Calculated properties

- wurtzite AlN (P63mc), interstitial Fe, charge +2: r²SCAN on-site force constant of Fe along the softest direction 21.3 eV/Å², on-site force constant of Fe along the intermediate principal axis 29.8 eV/Å², on-site IFC of Fe (stiffest axis) 29.8 eV/Å²
- 3C-silicon carbide (F-43m, #216), Si-site Fe, charge state -1, 5 unpaired electrons: GGA-PBEsol (remark: its small supercell probably lowers the symmetry) on-site force constant of Fe along the softest direction 16.4 eV/Å², on-site force constant of Fe along the intermediate principal axis 16.7 eV/Å², on-site IFC of Fe (stiffest axis) 16.7 eV/Å²
- gallium(III) arsenide, Ga-site Fe, neutral defect with 5 unpaired electrons: GGA-PBEsol (remark: its small supercell probably lowers the symmetry) on-site force constant of Fe along the softest direction 9.3 eV/Å², on-site force constant of Fe along the intermediate principal axis 9.4 eV/Å², on-site IFC of Fe (stiffest axis) 9.4 eV/Å²
- indium gallium zinc oxide (R3m, #160), Zn-site Fe, ordered cell, defect charge +1, 2S = 5: HSE (remark: its small supercell probably lowers the symmetry) on-site force constant of Fe along the softest direction 16.9 eV/Å², on-site force constant of Fe along the intermediate principal axis 20.3 eV/Å², on-site IFC of Fe (stiffest axis) 20.3 eV/Å²
- aluminum arsenide, Al-site Fe, charge state -1, 4 unpaired electrons: HSE on-site force constant of Fe along the softest direction 7.9 eV/Å², on-site force constant of Fe along the intermediate principal axis 7.9 eV/Å², on-site IFC of Fe (stiffest axis) 8.2 eV/Å²
- c-boron nitride, B-site Fe, defect charge of +1: GGA-PBEsol (remark: from a small supercell, whose images affect the defect strongly) Fe self-force constant (same in all directions) 39.1 eV/Å²
- rutile SnO2 (P42/mnm), interstitial Fe, charge +3, 5 unpaired electrons: r²SCAN on-site force constant of Fe along the softest direction 6.1 eV/Å², on-site force constant of Fe along the intermediate principal axis 13.8 eV/Å², on-site IFC of Fe (stiffest axis) 34.2 eV/Å²
- α-Ga2O3 (R-3c), interstitial Fe, charge +2, 4 unpaired electrons: r²SCAN on-site force constant of Fe along the softest direction 16.1 eV/Å², on-site force constant of Fe along the intermediate principal axis 16.1 eV/Å², on-site IFC of Fe (stiffest axis) 18.3 eV/Å²